Calculated properties

We ran optB88-vdW on Al2Ga3P3Se3 in Pm (remark: doubtful: it includes the strain energy of another functional's geometry) and found that its ΔH_mix relative to Ga5P3Se3 (Pmm2) and Al5P3Se3 (Pmm2) is -3.882 meV atom⁻¹.